Simulation summary

Ta2CN [Imm2]; vdW-DF-cx; near-Fermi-level density of states (DOS, window half-width ≈ 0.2 eV): 0.532 states/eV per atom; mean magnitude of the group velocity on the Fermi surface: 3.436 10⁵ m/s
TaMoS4 [P-6m2], -3.6% biaxial strain in the (0001) plane, other dimensions held; DFT-PBE; near-Fermi-level density of states (DOS, window half-width ≈ 0.2 eV): 0.388 states/eV per atom